Calculated properties

Crystal & Space group & System & Functional & Remark & Surface energy σ [J m⁻²] & expt. \\
\hline
zinc-blende GaP & F-43m & (110) surface, 9.6 Å film & r2SCAN & doubtful: it includes the strain energy of another functional's geometry & 0.91 & surface energy = 1.9 J/m² (zinc-blende, (110) face) \\